Calculated properties

Task: estimate the PBEsol result for In2GaN3 [P-3m1].
Answer: a-axis lattice constant 3.189 Å, unit-cell parameter c 7.842 Å, ρ_calc 8.206 g/cm³ and mean nearest-neighbour distance 2.234 Å

When HfC (Fm-3m) at ambient pressure is measured, a = 4.64 Å and the density is 12.7 g/cm³ (ceramic, 298 K).
Q: What does PBEsol give for rock salt hafnium carbide [Fm-3m] (external pressure of 8 GPa)?
A: The a-axis lattice constant is 4.560 Å, the ρ_calc is 13.34 g/cm³, the mean nearest-neighbour distance is 2.280 Å, the shortest center-to-vertex distance in the C coordination polyhedron is 2.280 Å, the first-shell C bond distance (max.) is 2.280 Å and the relative change in volume ΔV/V0 is -2.992 %.